First-principles data

Task: estimate the PBEsol ΔSCF on r2SCAN geometries result for an oxygen divacancy (Va_O–Va_O) in alpha-quartz SiO₂ (space group #154) (charge 0, atom: O with 2 Si at 1.61 Å, 5.3 Å from the defect) (remark: such values missed their lab check).
Answer: ΔE_B(O 1s) relative to the perfect crystal -0.06 eV

Task: estimate the r2SCAN ΔSCF on r2SCAN+rVV10 geometries result for an O atom (bonded to H and C, and to Ru of the surface; donating an H bond to O) of intact adsorbed hexafluoroacetylacetone (enol) on bare Ru(0001) (coverage 0.99 per nm²) (remark: not checked against measurements).
Answer: core-level O 1s binding-energy shift (relative to O bonded to H and C in gaseous Hhfac, after adding the adsorbate-free surface's work function) -3.04 eV, initial-state part of the O 1s shift (relative to O bonded to H and C in gaseous Hhfac, after adding the adsorbate-free surface's work function) -0.14 eV and final-state (screening) part of the O 1s shift (relative to O bonded to H and C in gaseous Hhfac, after adding the adsorbate-free surface's work function) -2.90 eV